DFT results

HfCl4 adsorbed on bare monoclinic ZrO2(001) (coverage 0.93 per nm², intact) was studied in r²SCAN+rVV10 (remark: partly dissociated, with a bond stretched by over 18%; the surface is metastable, as it has a lower form; a bond of the surface opens), where its shortest bond from adsorbate Cl to surface Zr equals 2.63 Å, its shortest bond from adsorbate Hf to surface O equals 1.97 Å and its largest change in Hf-Cl bond length on adsorption equals 0.448 Å.